Calculated properties

crystal  space group  theory  electron density of states mass [m_e]  effective density of conduction states at 300 K [per cm³]  distance to the next conduction band of its spin [eV]  distance to the conduction bottom of the other spin [eV]  hole mass [m_e]  hole density of states mass [m_e]
MgInTiCl₆  Cc  r2SCAN+U+rVV10  4.0  2e+20  0.00  0.62  8.5  5.3